We ran r2SCAN-D4/SMD//B3LYP-D4 on Si–Cl bond cleavage by F⁻ in Si(SiH3)3–Cl (a cluster model of halogen-etched silicon) in aqueous solution (with 6 extra explicit water molecules and 1 M etchant, via an associative route) (remark: this method missed its lab check; rough, as its top isn't a saddle) and found that its Δ‡G at 25 °C (greatest increase from the reactants or any preceding local minimum) is 25.1 kJ mol⁻¹ and its log10(k_Eyring/s⁻¹) per bond at 25 °C with 1 mol/L etchant is 8.4. We ran RPBE//r2SCAN+rVV10 on the etch step F2(g) → F (on a further Si) + F (on the site's neighbour Si), with none of the surface's bonds parted (the first reaction of F2 near the Si-Si back bond of (*Si)2(*SiH)SiH; doped with P; P in place of a subsurface Si, two bonds from the site) on Si(100)-(2×1):H with one H per dimer atom (cell area 1.18 nm²) (remark: not checked against measurements; a state is metallic, and so sensitive to the k-mesh; for very heavy doping, and the dopant's effect is uncertain by about 0.1 eV) and found that its reaction energy from separated reactants to product is -4.57 eV. We ran HSE on a Ta substitutional on Ga in gallium(III) phosphide (total spin moment of 0 μB in the +2 charge state and 1 μB in the +1 charge state) and found that its (2+/+) double donor level above the valence band is 0.31 eV and its (2+/+) double donor level below the conduction band is 1.95 eV. We ran PBEsol ΔSCF on r2SCAN+rVV10 geometries on a Cl atom (bonded to W; Cl-W 2.27 Å; one of 2 alike) of intact adsorbed WCl5 on Mo(110), with half a layer of O in threefold hollows (2×1) (coverage 0.89 per nm²) (remark: not checked against measurements; partly dissociated, with a bond stretched by over 18%; at best metastable, as a reacted form is lower; may include a change of magnetic state) and found that its Cl 2p3/2 binding energy shift relative to Cl bonded to H in gas-phase HCl (work function of the adsorbate-free surface added) is -4.04 eV. We ran DFT-LDA on polar orthorhombic HfO2 with Ti substituting for 6.25% of the cations (film orientation (111), biaxial strain -2%, one Hf30Ti2O64 SQS, switching path: uniform, via tetragonal) (remark: not checked against measurements) and found that its energy of the switched state referenced to the as-built state, dopants staying on the same sites is -1.3 meV per formula unit and its switched charge density along c divided by two (Ps) is 61.6 μC cm⁻². When a bilayer of GaSe-type Ga2SeTe (Se-Ga-Ga-Te from the bottom) on SnSe2 in AbC BaaB stacking (registry given bottom first, anions in caps, strained to a shared lattice constant a) is calculated with HSE06 on r2SCAN+rVV10 geometries (remark: not checked against measurements), the E_VBM(Γ) − E_vac (top side) is -5.368 eV, the contribution of layer 1 from the bottom to the valence band maximum is 0.00 %, the contribution of layer 2 from the bottom to the valence band maximum is 100 %, the conduction band edge at M with respect to the vacuum level above the slab is -4.826 eV, the fraction of the CBM probability density in layer 1 from the bottom is 99 % and the fraction of the CBM probability density in layer 2 from the bottom is 1 %. We ran ωB97M-V//r2SCAN+rVV10 on the etch step *Al + *OH + HI(g) → *Al-I + H2O(g) (HI turning OH into H2O) on amorphous Al2O3 (7.2 OH/nm²) (1.11 nm² supercell) (remark: not checked against measurements; one patch of a glass that a learned potential made; other bonds change too; the surface is metastable, as it has a lower form) and found that its reaction energy from the separated reactants to the separated products is -0.11 eV and its reaction energy before product desorption, relative to the separated reactants is -0.71 eV. When an O atom (bonded to 1 H at 1.05 Å and 2 Si at 1.72 Å; bonded to the added H; 4.2 Å into the amorphous SiO2 from the interface) at interstitial H (charge +1; 4.8 Å into the amorphous SiO2 from the interface) in a stack of SiO2-on-Si(001) system compressed by 1.5% along both in-plane axes is calculated with HSE (remark: one small model of the interface), the ground-state intrinsic atomic orbital (IAO) charge on the oxygen atom is -0.79 e. We ran r2SCAN on HSE06 geometries on a complex of an O interstitial and an O interstitial in polar orthorhombic hafnia in Pca21, No. 29 (charge -1, spin 1/2, about C1 symmetry, nucleus: Hf with 8 O at 2.03 to 2.29 Å, 4.29 Å from the atom with the most spin) (remark: this charge is never the stable one; the electron may be partly the host's own; the isotropic part lacks core polarization) and found that its A_iso(¹⁷⁷Hf) is 7.44 MHz and its dipolar ¹⁷⁷Hf hyperfine coupling constant T (A∥ = a_iso + 2T) is 3.75 MHz. When an In atom (bonded to 3 O and 2 H; to 5 O without the defect; 1.86 Å from the defect) at an O vacancy with two H 4.1 and 4.2 Å away (charge 0; as two H on metals; the missing O was bonded to 4 In; the metals nearest to the vacant site are In at 2.3 Å, In at 2.6 Å, In at 2.6 Å, In at 2.8 Å and Zn at 3.0 Å) in amorphous indium zinc oxide with an atomic In:Zn ratio of 1:2 is calculated with r²SCAN (remark: such values missed their lab check, which had only other elements; a learned potential made the glass), the C_Q(¹¹⁵In) is -189 MHz and the quadrupolar asymmetry parameter ηQ is 0.73. We ran r2SCAN molecular dynamics on a PKA on the C sublattice of silicon carbide in P63mc, No. 186 (4H structure, 0 K, supercell of 192 atoms, struck atom 4-fold coordinated by Si on one of the symmetry-distinct sites, initial kinetic energy 97.2 eV, directed ≈3° from [0001] and 68° from the line to a bonded atom, aimed 0.2 Å wide of the Si atom 3.1 Å down the path, one simulation) and found that its PKA displacement magnitude Δr(t = 2.28 fs) is 0.89 Å, its PKA displacement magnitude Δr(t = 3.15 fs) is 1.23 Å, its PKA displacement magnitude Δr(t = 4.93 fs) is 1.88 Å, its PKA displacement magnitude Δr(t = 7.28 fs) is 2.43 Å, its PKA displacement magnitude Δr(t = 10.55 fs) is 2.30 Å and its PKA displacement magnitude Δr(t = 16.06 fs) is 2.12 Å. We ran r2SCAN-D4//ωB97X-D3(BJ) on the reactant complex of the gas-phase oxidative addition NbCp(CO)3 + HI → NbHCpI(CO)3 (multiplicity: singlet) (remark: not checked against measurements) and found that its H − H(separated reactants) at 298 K is -77.9 kJ mol⁻¹. We ran r2SCAN+rVV10//rev-vdW-DF2 on atomic O on Al–Co-terminated CoAl(110) in the presence of 13.2 preadsorbed O per nm² (supercell area of 0.91 nm²) (remark: the same calculation in rev-vdW-DF2 missed its lab check on clean surfaces; the surface itself rearranges; the energy of spin polarization is rev-vdW-DF2's; the layer rearranges into a higher form than its reference, and a lower one may exist; an adsorbed state may be short-lived; may include a further rebuilding of the surface; the slab's lower magnetic state isn't used) and found that its ΔE_form (ref. H2O(g) and H2(g)) is -0.17 eV. We ran r²SCAN on a complex of a F substitutional on O and a C substitutional on O in alpha-quartz silicon dioxide in P3221, No. 154 (total spin moment of 1 μB in the 0 charge state and 0 μB in the -1 charge state) (remark: such energies were too low in their lab check) and found that its vertical emission energy for radiative electron capture at charge state 0 is 1.81 eV, its vertical absorption energy for exciting an electron from the defect at charge -1 to the conduction band is 4.11 eV, its vertical optical emission energy, defect to valence band, charge -1 before capture is 2.49 eV and its vertical hole photoionization energy of the defect in charge state 0 is 4.80 eV. When an O atom (bonded to 3 In and 1 Zn; 3.72 Å from the defect) at an O vacancy holding two H (charge +2; as one H on metal and a hydroxyl; the missing O was bonded to 4 In; nearest metals In at 1.9 Å, In at 2.4 Å, In at 2.5 Å, In at 2.9 Å and Zn at 3.5 Å) in amorphous In-Zn oxide (In:Zn = 2:1) is calculated with r²SCAN (remark: not checked against measurements; a learned potential made the glass; without the cell's charged background, about 0.2 eV higher per unit of positive charge; with the core hole its sign may differ), the O 1s XPS binding energy shift (initial-state approximation) referenced to the mean of all O sites in the defect-free film is 0.20 eV and the O 1s BE shift (initial state only, same atom, defective minus pristine) is 0.07 eV. We ran HSE06 on r2SCAN geometries on a Zn atom (bonded to 4 O at 1.88 to 2.19 Å) in amorphous gallium zinc oxide with an atomic Ga:Zn ratio of 5:1 (sample 8, generated by quenching, no defect introduced) (remark: such values missed their lab check; a learned potential made the glass) and found that its QCC C_Q for Zn-67 is 32.2 MHz. We ran r²SCAN on an O vacancy near the interface of orthorhombic HfO2(100) on amorphous SiO2 (4.4 Å from interface 1 in a-SiO2, coordinated by 2 Si) (remark: one site in one model; a metastable level in HSE06; the same calculation in HSE06 missed its lab check) and found that its Et − EV (+1/0, o-HfO2) is 3.46 eV. When a complex of a F interstitial and a Zn substitutional on Ga in gallium(III) nitride (Cs geometry, charge q = -1) is calculated with HSE06 at r2SCAN's lattice, the F-Zn bond distance at the defect site is 1.967 Å. When the reaction NH3(g) + C2H5* → NH2* + C2H6(g) (exchange with a surface group; the molecule's H atom bonds to the surface group's C atom, and the rest of the molecule stays on the surface) at a surface In atom on otherwise clean InN(11-20) (a neighbouring N bears H, 1.40 nm² cell) is calculated with HSE06-D3(BJ)//r2SCAN+rVV10 (remark: not checked against measurements; the barrier may be largely the molecule's release from another site), the barrier height referenced to the adsorbed state is 1.85 eV, the ETS relative to separated reactants is 0.20 eV and the reverse activation energy from the adsorbed products is 0.45 eV. We ran r2SCAN+rVV10//rev-vdW-DF2 on CH3CH2CH2CH3 adsorbed on the Rh (100) facet (remark: the same calculation in rev-vdW-DF2 missed its lab check on binding energies) and found that its G_ads (harmonic), 10 Pa, 200 °C is 0.35 eV, its G_ads (harmonic), 10 Pa, 300 °C is 0.58 eV and its G_ads (harmonic), 10 Pa, 400 °C is 0.81 eV. We ran r²SCAN on a complex of a H interstitial and substitutional Sn in cubic diamond (carbon) (energetically preferred configuration in each charge state) (remark: the pair may not be bound) and found that its lowest eigenvalue of the elastic dipole tensor in charge state 0 (positive for lattice expansion) is 47.7 eV, its intermediate eigenvalue of the elastic dipole tensor in charge state 0 (positive for lattice expansion) is 55.4 eV and its highest principal component of the elastic dipole tensor, P_max (charge state 0, positive for expansion of the host) is 81.5 eV. When interstitial H in amorphous InGaZnO4 (cooled at 3 K/ps) (168-atom sample no. 6, Fermi level at the conduction band minimum, against ½H2) is calculated with HISS (remark: a learned potential made the glass; the activation energy is too high, to judge by measurements), the formation energy of the most stable site plus percolation barrier for migration, charge +1 is 0.46 eV. We ran HSE06 at r2SCAN's lattice on La on Hf's site next to N on O's site in HfZrO4 in Pc (polar orthorhombic phase, Hf and Zr in alternate (001) planes, charge +2, at a 4-fold site of O, C1 symmetry, local vibrational mode: the highest of 2) (remark: its lab check passed, but had no case like this) and found that its harmonic frequency ω is 1021 cm^-1. We ran G0W0@ωB97X-D3(BJ)//ωB97X-D3(BJ) on gaseous P(OH) (name: hydroxophosphorus) (remark: not checked against measurements) and found that its binding energy of occupied level 7 counted down from the HOMO, degenerate levels counted once is 15.5 eV, its binding energy of occupied level 8 counted down from the HOMO, degenerate levels counted once is 16.8 eV, its binding energy of occupied level 9 counted down from the HOMO, degenerate levels counted once is 20.0 eV, its binding energy of occupied level 10 counted down from the HOMO, degenerate levels counted once is 20.7 eV and its binding energy of occupied level 11 counted down from the HOMO, degenerate levels counted once is 32.5 eV. We ran r2SCAN+rVV10 on a surface O atom (bonded to 3 In, and to Si of the adsorbate; 0.2 Å above the adsorbate-free surface's top heavy atom) beside reacted SiH2Cl2 (split into ClH2Si (on O) and Cl (on In)) on clean (111) facet of bixbyite-structured In2O3 (adsorbed at an areal density of 0.56/nm²) (remark: other products may be lower) and found that its shortest O–In bond is 2.34 Å, its maximum O–In bond length is 2.43 Å and its d(O–Si_ads) is 1.62 Å. We ran r2SCAN+rVV10 on a shorted capacitor of tetragonal (P4mm) PbTiO3 (001) on SrO-ended SrRuO3(001) and under Ag(001) (17 cation planes thick, ending in TiO2, cubic perovskite SrRuO3 and fcc Ag strained to fit the film, abrupt single-domain model, polarized away from the top interface) (remark: not checked against measurements; the top electrode is strained by up to 5.0%; sensitive to the k-mesh; carriers spilled into the film in r2SCAN+rVV10, so barriers and fields reflect a pinned band edge, not the interface) and found that its electric flux density D at mid-thickness of the film is 65.8 μC cm⁻². We ran HSE06 on r2SCAN geometries on an O atom (neighbours Zn at 1.87 Å (which has 2 O), Zn at 1.89 Å (4 O), Zn at 1.89 Å (4 O); 5.05 Å from the defect) at an O vacancy holding one H (charge 0; as H on metal; the missing O was bonded to 2 Ga and 1 Zn; nearest metals Ga at 1.7 Å, Zn at 2.0 Å, Ga at 2.9 Å, Zn at 3.0 Å and Zn at 3.3 Å) in amorphous gallium zinc oxide with an atomic Ga:Zn ratio of 1:5 (remark: a learned potential made the glass; it may ionize in a larger cell; this form is never the stable one in HSE06) and found that its s-projected atomic spin population (PAW sphere) is 0.007 electrons and its p spin population ρp inside the atom's PAW sphere is 0.026 electrons. When migration of the Cl interstitial in molybdenum phosphide in P-6m2, No. 187 (kick-out path with Cl replacing lattice P, fastest axis [001], Cl2 pressure of 1 bar, dilute limit, compound formation neglected) is calculated with r2SCAN + harmonic transition-state theory (remark: not checked against measurements; the small cell strains the saddle, raising its energy; one saddle of the network is mostly a move of host atoms, with an assumed prefactor; reaching this path from the most stable site may cost more), the log₁₀ of the permeability Φ (atoms m⁻¹ s⁻¹) at 100 °C is -105.3, the log₁₀ of the permeability Φ (atoms m⁻¹ s⁻¹) at 400 °C is -50.4 and the log₁₀ of the permeability Φ (atoms m⁻¹ s⁻¹) at 800 °C is -24.9. We ran r2SCAN+rVV10 on an O dangling bond (backed by one Si) with added H near the interface of amorphous SiO2 on monolayer MoS2 (distance from interface 1 into the amorphous SiO2: 0.5 Å) (remark: one site in one model; this method missed its lab check) and found that its equilibrium O-H bond length, charge state 0 is 0.963 Å, its harmonic O-H stretch wavenumber, charge state 0 is 3767 cm^-1, its anharmonic ν(O-H), q = 0 is 3573 cm^-1, its harmonic ω(O-D) at charge state 0 is 2743 cm^-1 and its anharmonic O-D stretching frequency, charge state 0 is 2639 cm^-1. When a complex of a missing O atom and a C substitutional on O in monoclinic gallium(III) oxide (on O bonded to 3 Ga at 1.91 Å on average and O bonded to 4 Ga at 2.01 Å on average, magnetization 1 μB per cell at charge +1 and 0 μB per cell at charge 0, not the lowest-energy form at charge +1) is calculated with HSE (remark: one charge is never the lowest (negative U); the host also self-traps holes; such values missed their lab check), the free-to-bound emission linewidth at 0 K (hole capture in charge state 0) is 0.51 eV. When a C substitutional on O in monoclinic zirconium dioxide in P21/c, No. 14 (4-fold Zr-coordinated O site, mean distance 2.21 Å, total magnetic moment 1 μB for q = +1 and 0 μB for q = 0, metastable configuration for q = +1) is calculated with r²SCAN (remark: one charge is never the lowest (negative U); such values missed their lab check), the reorganization energy in charge state +1, from the optimized geometry of charge state 0 is 1.13 eV, the SHR in charge state +1, from the geometry of charge state 0 is 32, the effective phonon energy at charge +1, +1/0 configuration coordinate is 30 meV, the reorganization energy in charge state 0, from the optimized geometry of charge state +1 is 1.07 eV, the SHR in charge state 0, from the geometry of charge state +1 is 29 and the effective phonon energy at charge 0, +1/0 configuration coordinate is 31 meV. We ran r²SCAN on an O atom (bonded to 2 Ga and 1 Zn at 1.82 to 1.95 Å) in amorphous gallium zinc oxide with an atomic Ga:Zn ratio of 1:2 (sample 3, generated by quenching, no defect introduced) (remark: such values missed their lab check; a learned potential made the glass) and found that its C_Q(¹⁷O) is 4.84 MHz and its quadrupolar asymmetry parameter ηQ is 0.35.